Calculated properties

1. SnAgPdNi (P4/nmm), 1 + 1 superlattice: PBEsol density of states within about 0.4 eV of the Fermi level 0.478 states/eV per atom
2. SnGeSeS (Cm), 4 + 4 superlattice: PBE0@PBE (remark: doubtful: the k-points may have missed a band edge, or a crossing of bands) calculated band gap 0.84 eV
3. bismuth(III) selenide, nanosheet, two layers, parallel, Se over Bi: LDA ionization energy 5.70 eV
4. Ga<sub>2</sub>Al<sub>2</sub>P<sub>3</sub>N (Cm), 2 + 2 superlattice: LDA (remark: doubtful: the gap is so narrow that the bands may be crossed or inverted) calculated band gap 0.09 eV
5. Ti2PI (P-6m2): PET-OMat-S (machine-learned potential) shear modulus (Hill average) 59.83 GPa, Young's modulus (Hill average) 145.7 GPa, elastic constant C11 156.7 GPa, elastic constant C12 54.54 GPa, elastic constant C13 45.71 GPa, elastic constant C33 169.5 GPa
6. Pd<sub>2</sub>SrGe<sub>2</sub> (I4/mmm): PBEsol (remark: doubtful: it includes the strain energy of another functional's geometry) energy of formation -0.75 eV/atom
7. Si2CGe (Pmn21): PBE lattice constant a 3.541 Å, lattice constant b 7.170 Å, lattice constant c 4.993 Å, density 3.688 g/cm³, mean distance to the nearest neighbour 2.032 Å, mean distance from Ge to its 3 nearest neighbours 2.080 Å
8. gadolinium scandate (P3m1), 3 + 3 superlattice: MACE-MPA-0 (machine-learned potential) energy of formation -3.53 eV/atom
9. CsNaS (P4/nmm): PBE mean electronic relative permittivity 3.849, long-wavelength refractive index (mean over directions) 1.962, birefringence (extraordinary less ordinary index) -0.003
10. In2GaAlAs2P2 (Pmm2), superlattice with a 3 + 3 repeat: PBE0@PBE calculated band gap 2.34 eV
11. TaBiPb<sub>2</sub>O<sub>6</sub> (Amm2): PBEsol energy of formation -1.69 eV/atom
12. BiSbSe<sub>2</sub>Te, nanosheet, two layers, parallel, Se over Sb: PBE+D3(BJ) ionization energy 5.34 eV
13. MoTe2, sheet, two layers, parallel, Te over a hollow: rev-vdW-DF2 (remark: doubtful) electron affinity 4.01 eV
14. ZrHfN<sub>2</sub> (P-6m2): LDA energy of formation -2.14 eV/atom
15. Ta<sub>2</sub>WNbS<sub>3</sub>Te<sub>3</sub>Se<sub>2</sub> (P3m1), 2 + 2 superlattice: vdW-DF density of states within about 0.4 eV of the Fermi level 0.615 states/eV per atom
16. WNbS<sub>4</sub> (P-6m2): LDA (VWN) (remark: doubtful) density of states within about 0.4 eV of the Fermi level 0.361 states/eV per atom